the bcc Mo Σ19 (116)[1-10] symmetric tilt grain boundary containing Pt (replacing Mo at the most open boundary site, coverage of one solute atom per 0.61 nm²) was studied in r2SCAN (remark: this method missed its lab check), where its impurity segregation energy with respect to the substitutional position in bulk Mo (negative = attractive) equals -0.94 eV.